DFT results

Calculations on SnCd$_5$SeTe$_5$ (space group Cm, monoclinic) (at the lattice parameters of SnGe$_5$SeTe$_5$) with DFT (PBEsol) yield a density of electronic states g(E) within roughly 0.4 eV on either side of the Fermi level of 0.276 states/eV per atom. Calculations on intermetallic NbW$_2$Mo$_8$ (space group C2/m, monoclinic) with DFT-LDA yield a density of electronic states g(E) within roughly 0.4 eV on either side of the Fermi level of 0.564 states/eV per atom. Calculations on lithium lanthanum iron oxide (LiLa$_2$FeO$_6$) (space group R$\bar{3}$, rhombohedral) (-1.5% [0001] uniaxial strain) with HISS (remark: not the ground state) yield a calculated energy band gap of 2.93 eV. Calculations on erbium nickel arsenide (ErNiAs) (space group F$\bar{4}$3m, cubic) with hybrid DFT (HSE06) (remark: without LO-TO splitting) yield a highest-frequency Γ mode without LO–TO splitting of 187 cm^-1. With r2SCAN+rVV10, we obtain for AlB$_2$N$_3$ (space group C2/m, monoclinic) (P = 0.5 GPa) an a of 13.57 Å, a unit-cell parameter b of 2.659 Å, a c of 8.059 Å, a crystallographic density D$_x$ of 2.472 g/cm^3, an average distance from each atom to its closest neighbor of 1.486 Å and a smallest first-neighbour distance of nitrogen of 1.409 Å. Calculations on hafnium titanium cobalt silicide (HfTiCoSi$_2$) (space group I$\bar{4}$m2, tetragonal) with DFT (r2SCAN) (remark: doubtful) yield an atomic volume of 16.0 Å³/atom. Calculations on Co2Ni3PtGe6 (space group Pm) with DFT (r2SCAN) yield a formation energy of -0.13 eV/atom. Calculations on CsNa$_2$AsSe$_4$ (space group I$\bar{4}$2m, tetragonal) with PET-OMat-S (machine-learned potential) yield a G$_H$ of 7.35 GPa, a polycrystalline Young's modulus (Hill) of 19.26 GPa, an elastic tensor component C$_{11}$ of 34.59 GPa, an elastic tensor component C$_{12}$ of 15.76 GPa, an elastic tensor component C$_{13}$ of 10.32 GPa and an elastic tensor component C$_{33}$ of 19.03 GPa.